DFT results

With HSE06-D3(BJ)//r2SCAN+rVV10, we obtain for the reaction In(CH3)3(g) + H* → In(CH3)2* + CH4(g) (exchange with a surface group; the molecule's C atom bonds to the surface group's H atom, and the rest of the molecule stays on the surface) at a surface N atom on InN (000-1) face covered with adsorbed hydrogen (75% H coverage of the top-layer atoms, lateral cell area 1.30 nm²) (remark: not checked against measurements; includes a rearrangement after desorption) a desorption energy E_des (gaseous product) of -0.19 eV.
With HSE06 on r2SCAN geometries, we obtain for an O atom (bonded to 2 In and 2 Zn; 2.50 Å from the defect) at an O vacancy (charge +2; the missing O was bonded to 4 Zn; nearest metals Zn at 2.0 Å, Zn at 2.1 Å, Zn at 2.3 Å, Zn at 2.5 Å and Zn at 3.3 Å) in non-crystalline In-Zn oxide of metal composition In:Zn = 1:5 (remark: such values missed their lab check; a learned potential made the glass; includes a lasting rearrangement of the glass) a C_Q(¹⁷O) of 3.25 MHz.
With DD-PBE0 on HSE06 geometries, we obtain for a substitutional Sr impurity at the Al site in AlN (charge +2, spin 3/2, about Cs symmetry, nucleus: Al with 4 N at 1.85 to 1.94 Å, 1.94 Å from the atom with the most spin, mean of 2 alike) (remark: the ground state is unsure; the isotropic part lacks core polarization) a ²⁷Al Fermi contact coupling A_iso of -6.80 MHz and a ²⁷Al anisotropic hyperfine constant b (A∥ = a + 2b) of 0.29 MHz.
Calculations on the reaction Sc(Me-amd)Cp2* → Sc(CH3NC(CH3)NCH2)Cp2* + H* on Al/Sc-terminated Al3Sc(111) precovered with 2.0 Me-amd per nm² (2.03 nm² cell, Me-amd: N,N'-dimethylacetamidinate) with r2SCAN+rVV10//rev-vdW-DF2 (remark: the same calculation in rev-vdW-DF2 missed its lab check on clean surfaces' barriers; it binds differently on the clean surface) yield a coverage-induced shift of the transition-state energy from its clean-surface value, both relative to the gas phase of 0.51 eV.
Calculations on diffusion of the pair of substitutional Ge and a vacancy on Si sites along the Σ5 (001) twist grain boundary in diamond-cubic Si (charge state of the defect: 0) with DFT-PBEsol (remark: not checked against measurements) yield a migration barrier Em, [310] direction of 1.87 eV, a minimum migration barrier over directions, relative to the bulk value of 1.53 eV and a migration barrier in the easiest direction minus the bulk's, plus the segregation energy of -0.51 eV.
Calculations on an In atom (bonded to 6 O; 3.14 Å from the defect) at interstitial H (charge +1; as a hydroxyl; nearest metals Ga at 2.4 Å, Ga at 2.5 Å, Zn at 2.9 Å, In at 3.1 Å and Ga at 3.2 Å) in a-In–Ga–Zn–O with cation ratio In:Ga:Zn = 1:2:1 with DFT (r2SCAN) (remark: not checked against measurements; a learned potential made the glass; without the cell's charged background, about 0.2 eV higher per unit of positive charge; with the core hole its sign may differ) yield an initial-state In 1s core-level shift (CLS) from the mean In binding energy in the defect-free film of -0.33 eV and an initial-state chemical shift of the In 1s XPS binding energy from the same atom's defect-free value of -0.02 eV.
Calculations on an O atom (of a hydroxyl; neighbours In at 2.19 Å (which has 6 O), In at 2.23 Å (6 O), Ga at 2.24 Å (6 O); H at 0.981 Å; 0.98 Å from the defect) at interstitial H (charge -1; as a hydroxyl; nearest metals Ga at 2.6 Å, In at 2.7 Å, In at 2.7 Å, In at 2.8 Å and Ga at 3.0 Å) in non-crystalline In-Ga oxide of metal composition In:Ga = 2:1 with LAK ΔSCF on r2SCAN geometries (remark: a learned potential made the glass; it may ionize in a larger cell; metals trap two of the electrons, and in HSE06 such forms are almost never as stable as charge +1; without the cell's charged background, about 0.2 eV higher per unit of positive charge) yield a XPS chemical shift ΔEb of the O 1s level relative to its mean in the defect-free film of 1.77 eV.
With LC-ωPBE-D3(BJ)/SMD//B3LYP-D4, we obtain for the aqueous cleavage of the Si-C bond of Si(OH)2F-CH2SiH3 (a cluster model of SiC or SiCO) by HF with H3O⁺ (1 M pre-complexed etchant, +3 explicit H2O, associative route) (remark: this method missed its lab check; the change with temperature is unreliable) a decadic logarithm of the Eyring–Polanyi rate per bond in s⁻¹ at 80 °C with the pre-formed etchant complex at 1 mol dm⁻³ of -11.7.
Calculations on a vacancy on the Ga sublattice adjacent to a substitutional Sn impurity at the Ga site in GaAs (charge -1, spin 1/2, about C1 symmetry, nucleus: As with 3 Ga at 2.45 to 2.46 Å, with the most spin) with PBEsol on HSE06 geometries (remark: probably depends on the cell's size; sensitive to the k-mesh; rough, as it's sensitive to the k-mesh) yield a CQ(⁷⁵As) of 28.9 MHz.
With optB88-vdW//rev-vdW-DF2, we obtain for SiI2OH adsorbate on Mo5Si3(110), Si-terminated (remark: the same calculation in rev-vdW-DF2 missed its lab check; some starts fell apart, so it may be short-lived) a ΔE_form (ref. H2O(g), SiH4(g), HI(g), H2(g)) of -3.89 eV.
Calculations on a substitutional Mo impurity at the Zr site in monoclinic ZrO2 (charge 0, spin 1, about C1 symmetry, nucleus: O with 1 Mo at 2.12 Å and 3 Zr at 2.16 to 2.26 Å, 2.12 Å from the atom with the most spin) with r2SCAN on HSE06 geometries yield an eQV_zz/h at the ¹⁷O nucleus of -2.18 MHz and an atomic spin population (Voronoi partitioning) of 0.046 electrons.
With DFT (r2SCAN), we obtain for diffusion of interstitial Ge in WN in Pm-3m a Bader atomic charge of germanium in the transition-state configuration of 1.29 e, a μ(Ge) at the transition state of 0 μ_B, a saddle-point relaxation volume of 17.3 Å3 and a nearest germanium-nitrogen distance at the transition state of 2.00 angstrom.
Calculations on Me3SiNMe2/bare GaSb(110) (molecular adsorbate, areal density 0.63 nm⁻²) with RPBE-D3//r2SCAN+rVV10 (remark: the same calculation in r2SCAN+rVV10 missed its lab check) yield an adsorption energy E_ads (negative = exothermic) of -0.66 eV.
Calculations on Re in P63/mmc with DFT (r2SCAN) yield a bulk N(EF) of 0.708 states/(eV atom).
With r2SCAN with semicore states, we obtain for an O atom (bonded to 1 In and 3 Zn at 2.01 to 2.13 Å) in amorphous In-Ga-Zn oxide (In:Ga:Zn = 3:1:1) (defect-free, quenched sample 8) (remark: such values missed their lab check; a learned potential made the glass) a C_Q(¹⁷O) of 3.64 MHz.
Calculations on the recoil ejection of F from the surface of fluorinated α-Al2O3(0001), with 15.3 bridging F per nm², then modified (O replaced by 2 F: 0.7 per nm²) (outward normal impulse on an outermost fluorine atom bound to 1 surface aluminum atom, recoil energy 8.38 eV, one trajectory in a 1.37 nm² simulation cell at 0 K) with r2SCAN molecular dynamics yield a peak pull-back force F_max(F) of 4.90 eV/Å, an outward z-displacement of F at max. force of 0.45 angstrom, a zenith angle of the direction of travel as the ejected F clears the surface of 2 °, a lateral kinetic energy of the F atom as it clears the surface of 0.00 eV, an Ek(slab) when the F gets clear of the surface of 0.37 eV and a largest slab-atom displacement at the moment the ejected F comes clear of 0.54 angstrom.